The etch step *NH + HF(g) → F (on 1 Ga) + *NH-H (HF splitting its H-F bond; once the site has reacted with 1 HF) on bare GaN(10-10) (0.99 nm² cell) was studied in r²SCAN+rVV10 (remark: charges from the smooth valence density), where its Bader charge of the reacting Ga atom at the transition state equals 1.66 e, its Bader charge of the reacting N atom at the transition state equals -1.59 e, its Bader charge of the reacting F atom at the transition state equals -0.75 e and its Bader charge of the reacting H atom at the transition state equals 0.64 e.